Simulation summary

HSE06-D3(BJ)//r2SCAN+rVV10 run on α-cristobalite SiO2 cut along the (101) plane and hydroxylated to 4.9 Q³ Si–OH groups per nm², etch step (*O)HfF3 + H2O(g) → *OH + HfF3(OH)(g) (H2O breaking the last Hf-O back bond; once the site has reacted with 2 HF; Hf in place of the reacting Si atom; the site also has a dative bond to *OH), supercell cross-section 1.63 nm² (remark: r2SCAN+rVV10 missed its lab check on barriers; a higher saddle may lie on the way; a lower path may exist; the products lie above the transition state; the reference surface relaxed to a lower form; the saddle covers only part of the step) finished: activation barrier (from the adsorbed state) = 1.22 eV, transition-state energy (relative to the separated reactants) = 0.46 eV, overall barrier (largest rise from any state to a later one, desorption included) = 2.19 eV
rev-vdW-DF2//r2SCAN+rVV10 run on Br-terminated Si(111) (one Br per surface Si atom), etch step (*Si)3SiBr + H2O(g) → (*Si)3Si(OH) + HBr(g) (H2O replacing Br), supercell cross-section 1.15 nm² (remark: r2SCAN+rVV10 missed its lab check on barriers; a higher saddle may lie on the way) finished: activation barrier (from the adsorbed state) = 1.50 eV, transition-state energy (relative to the separated reactants) = 1.35 eV, reverse barrier (from the adsorbed products) = 1.53 eV